TASK gives an Al vacancy close to the Si3N4/Al0.25Ga0.75N interface for the two polar orientations of Al0.25Ga0.75N (site 5.8 Å inside Al0.25Ga0.75N from interface 1, where the metal face (0001) of Al0.25Ga0.75N meets Si3N4, with 4 N nearest neighbours) (remark: one site in one model; one charge is only metastable; the defect moves or rebonds away from this site; the same calculation in HSE06 missed its lab check) a transition level above valence band of Al0.25Ga0.75N (+4/+3) of -0.07 eV and a transition level above valence band of Al0.25Ga0.75N (+1/0) of -0.18 eV.